First-principles data

- exchange reaction NbBr₅(g) + SiH₂Cl₂(g) → NbBr₄Cl(g) + SiH₂BrCl(g): transition-state theory with Eckart tunneling on ωB97M-V//ωB97X-D3(BJ) (remark: not checked against measurements) log10 of the fraction of collisions leading to reaction at 100 °C (high-pressure limit) -15.7, log10 of the fraction of collisions leading to reaction at 200 °C (high-pressure limit) -13.6, log10 of the fraction of collisions leading to reaction at 300 °C (high-pressure limit) -12.2, log10 of the fraction of collisions leading to reaction at 400 °C (high-pressure limit) -11.3
- reaction [GeF₃(OH)₂]⁻ + H₂O ⇌ [GeF₃(OH)₃]²⁻ + H⁺ in aqueous solution: r²SCAN-D4/SMD//B3LYP-D4 with no outer waters and a literature proton hydration energy (remark: the same calculation in ωB97M-V/SMD missed its lab check; the method's mean absolute error on like measurements is 4.0 log units) pK_a at 25 °C 12.8
- cyclo[C(CCH₃)CCHCHCH]* → cyclo[C(CCH₃)CCCHCH]* + H* on Ni/Si-terminated NiSi(111): harmonic transition-state theory on rev-vdW-DF2 (remark: this method missed its lab check on barriers) log10 of the forward rate coefficient in s⁻¹ at 200 °C 6.3, log10 of the forward rate coefficient in s⁻¹ at 300 °C 7.5, log10 of the forward rate coefficient in s⁻¹ at 400 °C 8.3, log10 of the backward rate constant in site⁻¹ s⁻¹ at 300 °C and unit coverages 2.3
- bilayer of α-In2Se3-type Ga2S3 (fourfold side down) in AbBcA AbBcA stacking, atomic planes listed from the bottom, A/B/C for anions and a/b/c for cations: rev-vdW-DF2 (remark: not checked against measurements; sensitive to the choice of valence shells) energy relative to AbBcA BcCaB stacking 71.68 meV per unit cell, interlayer distance between facing atomic planes 3.747 angstrom
- fivefold-coordinated site on GaF₃(011̄2), ligand transfer F* + Si(CH3)4 → CH3* + SiF(CH3)3, which hands CH3 to a top Ga atom (originally bonded to 5 F), in-plane supercell area: 2.01 nm2: r²SCAN+rVV10 C-Ga separation at the saddle point (bond formed in the reaction) 1.98 angstrom, Si-F separation at the saddle point (bond formed in the reaction) 2.15 angstrom, interatomic Si-C distance in the activated complex (bond cleaved by the reaction) 2.57 angstrom, interatomic F-Ga distance in the activated complex (bond cleaved by the reaction) 1.83 angstrom, lower-bound estimate of the imaginary harmonic frequency at the transition state 127 1/cm
- reaction Al(hfac)I2* → Al(hfac)I* + I* on Al-terminated θ-CuAl2(001), hfac: hexafluoroacetylacetonate: optB88-vdW//rev-vdW-DF2 (remark: this method puts whole depositions too far uphill; an adsorbate has partly split) surface reaction energy ΔE, each adsorbate in its own cell -0.20 eV
- otherwise H-covered Si(110), band of the Si-H stretch of SiH bonded to two Cl and Si (one mode per cell) at the reacting site after the step SiH2Cl2(g) → SiHCl2* + H* (at two bonded surface atoms (bare Si and bare Si)), 1.3 nm² cell: rev-vdW-DF2 (remark: the product may have lower forms) harmonic normal-mode frequency 2175 1/cm
- amorphous In-Ga-Zn oxide (In:Ga:Zn = 2:3:1), O atom (bonded to 4 In at 2.12 to 2.45 Å), defect-free, quenched sample 2: LAK on r²SCAN geometries (remark: such values missed their lab check; a learned potential made the glass) ¹⁷O quadrupolar coupling constant C_Q 2.73 MHz
- ferroelectric orthorhombic hafnium(IV) oxide, N_O–Ti_Hf center, most stable geometry for each charge state: HSE06 hybrid DFT (remark: not checked against measurements) ΔV_rel (q = +3, E_F = E_V) 1.4 Å3, V_rel (q = +3, E_F = CBM) 5.6 Å3, change in formation energy per unit tensile biaxial strain in the (001) plane for charge state +3 with the Fermi level at the valence band maximum -14 meV/%, formation energy strain slope, uniaxial tension ∥ [100], q = +3, E_F − E_VBM = 0 -24 meV/%
- gas-phase oxidative addition MoCp2 + CH3OH → MoH(CH3O)Cp2: PW6B95-D3(BJ)//ωB97X-D3(BJ) (remark: the same calculation in ωB97M-V missed its lab check on transition metals' reaction enthalpies) ΔH of reaction at 298 K -88.8 kJ/mol
- gaseous ZnClI, name: chloroiodozinc: binary-encounter-Bethe (BEB) theory on Hartree-Fock orbitals with an ωB97M-V threshold (remark: not checked against measurements) σ_ion (total, electron impact, 12 eV) 0.757 Å², σ_ion (total, electron impact, 15 eV) 2.63 Å², σ_ion (total, electron impact, 20 eV) 5.39 Å², σ_ion (total, electron impact, 30 eV) 8.47 Å², σ_ion (total, electron impact, 50 eV) 10.6 Å², σ_ion (total, electron impact, 70 eV) 10.7 Å²
- t-ZrO₂:Lu (P42/nmc) with 6.25% Lu on the cation sublattice and 1.56% charge-compensating V_O on the O sublattice, in-plane lattice fixed to the polar phase's (001) plane at 0% biaxial strain, most stable orientation of this phase, one Zr₃₀Lu₂O₆₃ special quasirandom structure: DFT-LDA (remark: not checked against measurements) shortest axis of the pseudocubic unit cell 5.026 angstrom, intermediate axis length of the pseudocubic unit cell 5.029 angstrom, longest pseudocubic lattice parameter 5.215 angstrom
- Cu₂Al₃ in #164, off-center substitutional Cl at the Al site, Al 1a site: DFT (PBEsol) (remark: not checked against measurements) relative formation energy of Cl (most stable site = 0) under extreme Cu-rich conditions, at which a native defect forms at no energy cost 0.38 eV, relative formation energy of Cl (most stable site = 0) under extreme Al-rich conditions, at which a native defect forms at no energy cost 1.01 eV, defect formation energy relative to the lowest-energy Cl site, with chemical potentials halfway between their extremes 0.68 eV
- reaction Al(CH3CH(CH2)CH3)3* + Co(tmeda)Cl2* → Al(CH3CH(CH2)CH3)3Cl* + Co(tmeda)Cl* on Al/Co-terminated CoAl(110), tmeda: tetramethylethylenediamine: harmonic transition-state theory on RPBE//rev-vdW-DF2 (remark: only an estimate, as no saddle converged) log10 of the backward rate constant in site⁻¹ s⁻¹ at 300 °C and unit coverages -5.1
- removal of one chlorine atom from an isolated BCl(PH₃) molecule to leave B(PH₃): CCSD(T)//ωB97X-D3(BJ) (remark: not checked against measurements; a ground state's spin is unsure; the neutral has a lower form) bond dissociation energy at 0 K 4.83 eV
- amorphous Si₃N₄, surface groups: 4.3 NH₂/nm² + 4.3 NH/nm², reaction NH2* + pyrrole → NC4H4* + NH3, A = 1.16 nm², P = 10 Pa: transition-state theory on ωB97M-V//r²SCAN+rVV10 (remark: r2SCAN+rVV10 missed its lab check on sticking probabilities; its edge-sharing tetrahedra may be unusually reactive; one patch of a glass that a learned potential made; the slab has a lower form; with estimated vibrations) Arrhenius parameter E_a for the rate constant from the adsorbed state at 250 °C 1.62 eV, common logarithm of the forward reaction rate coefficient (per second, from the adsorbed state) at 250 °C -4.1, common logarithm of the rate coefficient for the reverse process (per second) at 250 °C -0.8, log10 of the probability of reaction per gas-surface collision at 250 °C -13.6